compound  symmetry  case  theory  remark  defect formation energy [eV]
ordered Mg0.4Zn0.6S  Cm, #8  neutral v_{S} center (site 1 of 5), 30-atom simulation cell, with respect to the elemental phases  DFT (PBE)  -  3.75
bromargyrite (AgBr)  -  neutral v_{Ag} center, 32-atom supercell, Ag-rich conditions  SCAN  doubtful: it includes the strain energy of another functional's geometry  0.29
Ti3Nb2CN4  Cm, #8  neutral v_{N} center (site 4 of 4), 30-atom simulation cell, with respect to the elemental phases  WC  doubtful: it includes the strain energy of another functional's geometry  2.96
Nb2CSn MAX phase  P63/mmc  neutral Nb-on-Sn antisite, 32-atom cell, from the pure elements  PET-OMat-S (machine-learned potential)  -  0.83
TlAlPAs  P3m1, #156  neutral Tl_{i} center, 36-atom simulation cell, with respect to the elemental phases  PET-OMat-S (machine-learned potential)  -  2.10
NbSiC2  P63mc, #186  neutral v_{C} center (next to 1 Nb and 3 Si), 32-atom simulation cell, with respect to the elemental phases  DFT (PBE)  doubtful: it includes the strain energy of another functional's geometry  1.26
Si7C  P-43m, #215  neutral Cu_{i} center, 32-atom supercell, Si-rich conditions  DFT (PBEsol)  doubtful: it includes the strain energy of another functional's geometry  0.54
InGaSSe  R3m, #160  neutral v_{S} center, 28-atom simulation cell, with respect to the elemental phases  MACE-MPA-0 (machine-learned potential)  doubtful: it includes the strain energy of another functional's geometry  2.65
PbGeC2  P-4m2, #115  neutral H_{i} center, 32-atom simulation cell, with respect to the elemental phases  r2SCAN meta-GGA  doubtful: it includes the strain energy of another functional's geometry  1.47
TaRhCo2  P4/mmm, #123  neutral v_{Co} center, 32-atom simulation cell, with respect to the elemental phases  MACE-MPA-0 (machine-learned potential)  -  1.95
2H-WS2  -  neutral v_{S} center, 24-atom supercell, W-rich conditions  DFT (PBEsol)  doubtful: it includes the strain energy of another functional's geometry  1.98
In3GaSe2S2  R3m, #160  neutral S_{Ga} center, 32-atom supercell, +2.4% in-plane biaxial strain, (0001)-oriented in the ordered crystal's frame, pure-element reservoirs  rev-vdW-DF2  -  1.79
3C-SiC  F-43m, #216  neutral C_{i} center, 54-atom supercell, Si-rich conditions  DFT (PBEsol)  -  7.27
Cd5HgS6  P3m1  neutral Cd vacancy (site 4 of 5), 36-atom cell, from the pure elements  PET-OMat-S (machine-learned potential)  -  3.59
GaAlPSb  R3m  neutral P vacancy, 28-atom cell, from the pure elements  DFT (PBE)  -  2.50
CoAl5  P2/m, #10  neutral v_{Al} center (next to 8 Al and 4 Co), biaxially strained by +2% in the (001) plane ({111} in cubic notation), cell of 24 atoms, cobalt-rich conditions  DFT (PBE)  -  0.46
ordered PbS0.25Se0.75  P4/mmm, #123  neutral v_{S} center, 32-atom simulation cell, with respect to the elemental phases  r2SCAN meta-GGA  -  2.54
HfTaC2  P4/mmm, #123  neutral v_{C} center (next to 4 Hf and 2 Ta), 32-atom simulation cell, with respect to the elemental phases  PET-OMAD-S (machine-learned potential)  -  1.45
NiCo2S4  I41/amd  neutral Co-on-Ni antisite, 28-atom cell, from the pure elements  MS2  doubtful: it includes the strain energy of another functional's geometry  0.29
ordered Al0.75Ga0.25P  P-43m, #215  neutral v_{Al} center, 32-atom simulation cell, with respect to the elemental phases  r2SCAN+D4  doubtful  5.49
CdZnO2  P-4m2  neutral Zn interstitial, 32-atom cell, from the pure elements  DFT-LDA  -  1.33
NbSnS4  P2/m, #10  neutral S_{i} center, 24-atom simulation cell, with respect to the elemental phases  SevenNet-0 (machine-learned potential)  doubtful: it includes the strain energy of another functional's geometry  1.79
CuAl7  Cmmm, #65  neutral v_{Al} center (next to 11 Al and 1 Cu), 32-atom supercell, Cu-rich conditions  DFT (PBE)  -  0.58
Fe7Co  I4/mmm, #139  neutral v_{Co} center, (001) biaxial strain ε = -2.4%, 32-atom cell, Co-rich limit  DFT (PBEsol)  doubtful  2.31
MoGeSi  I4mm, #107  neutral Ge_{Mo} center, 27-atom simulation cell, with respect to the elemental phases  AM05  doubtful: it includes the strain energy of another functional's geometry  4.90
CdZn5Te6  P1, #1  neutral v_{Te} center (site 1 of 6), 24-atom simulation cell, with respect to the elemental phases  DFT (PBEsol)  -  3.04
In3GaAl2N6  P3m1  neutral N vacancy (site 2 of 6), 36-atom cell, from the pure elements  PET-OMat-S (machine-learned potential)  -  3.08
Mg4Ag3Au  Im-3m, #229  neutral Mg_{Au} center, 64-atom simulation cell, with respect to the elemental phases  r2SCAN meta-GGA  -  1.12
InTe  R3m, #160  neutral v_{In} center (site 1 of 2), (0001) biaxial strain ε = +1.2%, 28-atom cell, In-rich limit  MACE-MPA-0+D3(BJ) (machine-learned potential)  -  1.52
BaI2  P31m, #157  neutral Ba_{i} center, 27-atom supercell, Ba-rich conditions  DFT (PBE)  doubtful  0.81
Cu2H  C2/m, #12  neutral v_{Cu} center, 36-atom supercell, H-rich conditions  MACE-MPA-0 (machine-learned potential)  -  0.47
AgCuIn4  I422, #97  neutral v_{In} center, 24-atom simulation cell, with respect to the elemental phases  DFT (PBE)  doubtful: it includes the strain energy of another functional's geometry  0.33